Calculated properties

Task: estimate the HSE06 result for indium replacing silicon at the interface between NiSi2(001) and Si(001) (at a coverage of 1.69 × 10¹⁴ atoms cm⁻²) (remark: an idealized interface; the same calculation in r2SCAN failed its lab check).
Answer: electron barrier height 0.28 eV and ΦBp 0.87 eV

Task: estimate the r2SCAN+rVV10 with HSE06 band edges result for a cubic YbPd(111)/trigonal SrMg2Sb2(0001) stack (remark: this method failed a lab check: a barrier's change between two metals on one substrate).
Answer: n-SBH 0.66 eV and p-SBH 0.64 eV

Q: What does r2SCAN+rVV10 with HSE06 band edges give for Pt(111) on top of Nb2O5(100) (B-type pentoxide type)?
A: The n-SBH is 0.78 eV.

Q: What does r2SCAN with HSE06 band edges give for HfAl3 on AlGaN2(000-1) (remark: this method failed its lab check)?
A: The n-SBH is 1.75 eV and the p-SBH is 2.44 eV.

Task: estimate the r2SCAN+rVV10 with HSE06 band edges result for a hexagonal NbSe2(0001)/trigonal La2O3(0001) stack (remark: this method failed a lab check: a barrier's change between two metals on one substrate).
Answer: n-SBH 4.40 eV and p-SBH 0.87 eV

Task: estimate the r2SCAN+rVV10 with HSE06 band edges result for CoAl(110) on top of AlF3(10−10) (rhombohedral trifluoride type).
Answer: n-SBH 2.63 eV

Task: estimate the r2SCAN with HSE06 band edges result for an Os/ZnSe(110) stack (remark: this method failed a lab check: a barrier's change between two contacts on one III–V crystal; this method failed a lab check: a barrier's change between two nitrides or other such compounds on Si or Ge).
Answer: n-SBH 0.80 eV and p-SBH 1.49 eV

Q: What does r2SCAN with HSE06 band edges give for a Ni2Ga3/GaN(000-1) stack (remark: this method failed its lab check)?
A: The n-SBH is 1.18 eV and the p-SBH is 1.98 eV.

Q: What does r2SCAN with hybrid band edges give for an amorphous GexZr1−xO2 (x = 0.7) gate dielectric on GaN (remark: a learned potential made the glass; this method failed a lab check: barrier for electrons)?
A: The electron barrier from GaN into Ge0.7Zr0.3O2 is 1.368 eV.

Task: estimate the r2SCAN with hybrid band edges result for amorphous Al0.7Ca0.3O1.35 on SiGe3 (remark: a learned potential made the glass; this method failed its lab check).
Answer: electron barrier from SiGe3 into Al0.7Ca0.3O1.35 2.536 eV and hole barrier from SiGe3 into Al0.7Ca0.3O1.35 3.516 eV

Q: What does r2SCAN+rVV10 with HSE06 band edges give for a trigonal TiSe2(0001)/cubic Cu2O(111) stack (remark: this method failed a lab check: a barrier's change between two metals on one substrate)?
A: The n-SBH is 1.14 eV and the p-SBH is 0.81 eV.

Task: estimate the r2SCAN+rVV10 with HSE06 band edges result for Cmcm ZrSi2(010) on F-43m ErAuSn(110) (remark: this method failed a lab check: a barrier's change between two metals on one substrate; 4f levels left out).
Answer: n-SBH 0.05 eV and p-SBH -0.02 eV

Q: What does r2SCAN with HSE06 band edges give for Pd2Ge on GaN(0001) (remark: this method failed its lab check)?
A: The n-SBH is 1.34 eV and the p-SBH is 1.81 eV.

Task: estimate the r2SCAN with HSE06 band edges result for a Ni3Si/Si(111) stack, with interfacial H (remark: this method failed its lab check).
Answer: n-SBH 0.60 eV and p-SBH 0.52 eV

Task: estimate the r2SCAN+rVV10 with HSE06 band edges result for In(101) on top of ZnF2(100) (rutile type).
Answer: n-SBH 0.46 eV

Task: estimate the r2SCAN with HSE06 band edges result for a TiZn2/GaN(000-1) stack (remark: this method failed its lab check).
Answer: n-SBH 0.47 eV and p-SBH 2.68 eV